Calculated properties

K3GaI6 [Cmc21]
functional: HSE06
calculated band gap: 2.86 eV

CaY2O4 [Fd-3m], (100) surface
functional: r2SCAN
remark: may be polar
surface energy: 1.60 J/m2